Computed values

## YSn$_5$ (Pmmn, orthorhombic)
r2SCAN meta-GGA results
plasma frequency: 4.82 eV
rms Fermi velocity: 7.07 ×10⁵ m/s
resistivity times mean free path: 16.3 ×10⁻¹⁶ Ω m²
lowest plasma frequency: 4.03 eV
highest plasma frequency: 5.17 eV
resistivity times mean free path along best axis: 13.3 ×10⁻¹⁶ Ω m²

## La$_3$ZnIn (Cmcm, orthorhombic)
r2SCAN meta-GGA results
plasma frequency: 2.78 eV
rms Fermi velocity: 3.46 ×10⁵ m/s
resistivity times mean free path: 23.6 ×10⁻¹⁶ Ω m²
lowest plasma frequency: 1.92 eV
highest plasma frequency: 3.28 eV
resistivity times mean free path along best axis: 17.6 ×10⁻¹⁶ Ω m²

## La$_8$NiRh$_5$ (I$\bar{4}$, tetragonal)
r2SCAN meta-GGA results
plasma frequency: 2.34 eV
rms Fermi velocity: 3.05 ×10⁵ m/s
resistivity times mean free path: 29.3 ×10⁻¹⁶ Ω m²
lowest plasma frequency: 2.22 eV
highest plasma frequency: 2.40 eV
resistivity times mean free path along best axis: 28.1 ×10⁻¹⁶ Ω m²

## Hf$_2$Pd$_9$Ag (P4/mmm, tetragonal)
r2SCAN meta-GGA results
plasma frequency: 3.87 eV
rms Fermi velocity: 4.73 ×10⁵ m/s
resistivity times mean free path: 18.8 ×10⁻¹⁶ Ω m²
lowest plasma frequency: 1.98 eV
highest plasma frequency: 4.53 eV
resistivity times mean free path along best axis: 14.3 ×10⁻¹⁶ Ω m²

## Pd$_2$InAl (P2$_1$, monoclinic)
r2SCAN meta-GGA results
plasma frequency: 4.73 eV
rms Fermi velocity: 6.89 ×10⁵ m/s
resistivity times mean free path: 16.0 ×10⁻¹⁶ Ω m²
lowest plasma frequency: 4.63 eV
highest plasma frequency: 4.78 eV
resistivity times mean free path along best axis: 15.7 ×10⁻¹⁶ Ω m²

## NbW6Mo (P4/mmm)
r2SCAN meta-GGA results
plasma frequency: 6.30 eV
rms Fermi velocity: 8.34 ×10⁵ m/s
resistivity times mean free path: 11.6 ×10⁻¹⁶ Ω m²
lowest plasma frequency: 6.26 eV
highest plasma frequency: 6.33 eV
resistivity times mean free path along best axis: 11.5 ×10⁻¹⁶ Ω m²

## Y$_5$Rh$_2$ (C2/c, monoclinic)
r2SCAN meta-GGA results
plasma frequency: 1.77 eV
rms Fermi velocity: 1.69 ×10⁵ m/s
resistivity times mean free path: 29.0 ×10⁻¹⁶ Ω m²
lowest plasma frequency: 1.75 eV
highest plasma frequency: 1.82 eV
resistivity times mean free path along best axis: 27.8 ×10⁻¹⁶ Ω m²

## Ca(BF$_4$)$_3$ (P6$_3$/m, hexagonal)
r2SCAN meta-GGA results
plasma frequency: 0.15 eV
rms Fermi velocity: 0.10 ×10⁵ m/s
resistivity times mean free path: 257 ×10⁻¹⁶ Ω m²
lowest plasma frequency: 0.07 eV
highest plasma frequency: 0.17 eV
resistivity times mean free path along best axis: 197 ×10⁻¹⁶ Ω m²

## Sc$_2$Mn$_4$Co$_3$C$_3$ (C2/c, monoclinic)
r2SCAN meta-GGA results
plasma frequency: 1.41 eV
rms Fermi velocity: 1.85 ×10⁵ m/s
resistivity times mean free path: 49.1 ×10⁻¹⁶ Ω m²
lowest plasma frequency: 0.67 eV
highest plasma frequency: 1.75 eV
resistivity times mean free path along best axis: 33.6 ×10⁻¹⁶ Ω m²

## NbPd$_2$Te$_3$ (P2$_1$/m, monoclinic)
r²SCAN+rVV10 results
plasma frequency: 2.31 eV
rms Fermi velocity: 3.17 ×10⁵ m/s
resistivity times mean free path: 32.9 ×10⁻¹⁶ Ω m²
lowest plasma frequency: 1.12 eV
highest plasma frequency: 3.30 eV
resistivity times mean free path along best axis: 17.6 ×10⁻¹⁶ Ω m²

## Sr$_3$Ni$_6$As$_2$P$_4$ (Immm, orthorhombic)
r2SCAN meta-GGA results
plasma frequency: 4.00 eV
rms Fermi velocity: 4.20 ×10⁵ m/s
resistivity times mean free path: 13.8 ×10⁻¹⁶ Ω m²
lowest plasma frequency: 2.90 eV
highest plasma frequency: 4.93 eV
resistivity times mean free path along best axis: 9.18 ×10⁻¹⁶ Ω m²

## Nb$_2$VTe$_4$Se$_2$ (P3m1, trigonal)
r²SCAN+rVV10 results
plasma frequency: 1.68 eV
rms Fermi velocity: 2.76 ×10⁵ m/s
resistivity times mean free path: 51.6 ×10⁻¹⁶ Ω m²
lowest plasma frequency: 1.07 eV
highest plasma frequency: 1.92 eV
resistivity times mean free path along best axis: 38.5 ×10⁻¹⁶ Ω m²

## Sn$_2$BiSb (R$\bar{3}$m, rhombohedral)
r²SCAN+rVV10 results
plasma frequency: 8.47 eV
rms Fermi velocity: 14.0 ×10⁵ m/s
resistivity times mean free path: 10.1 ×10⁻¹⁶ Ω m²
lowest plasma frequency: 8.38 eV
highest plasma frequency: 8.64 eV
resistivity times mean free path along best axis: 9.74 ×10⁻¹⁶ Ω m²

## ScAu$_2$Al$_4$ (Pnma, orthorhombic)
r2SCAN meta-GGA results
plasma frequency: 3.30 eV
rms Fermi velocity: 5.28 ×10⁵ m/s
resistivity times mean free path: 25.5 ×10⁻¹⁶ Ω m²
lowest plasma frequency: 1.99 eV
highest plasma frequency: 4.61 eV
resistivity times mean free path along best axis: 13.0 ×10⁻¹⁶ Ω m²

## CaAg$_6$Ga$_6$ (Immm, orthorhombic)
r2SCAN meta-GGA results
plasma frequency: 5.30 eV
rms Fermi velocity: 8.18 ×10⁵ m/s
resistivity times mean free path: 15.4 ×10⁻¹⁶ Ω m²
lowest plasma frequency: 5.02 eV
highest plasma frequency: 5.71 eV
resistivity times mean free path along best axis: 13.5 ×10⁻¹⁶ Ω m²

## Sr$_3$Pd$_7$Zn$_2$ (R$\bar{3}$m, rhombohedral)
r2SCAN meta-GGA results
plasma frequency: 3.19 eV
rms Fermi velocity: 4.51 ×10⁵ m/s
resistivity times mean free path: 23.1 ×10⁻¹⁶ Ω m²
lowest plasma frequency: 3.17 eV
highest plasma frequency: 3.24 eV
resistivity times mean free path along best axis: 21.8 ×10⁻¹⁶ Ω m²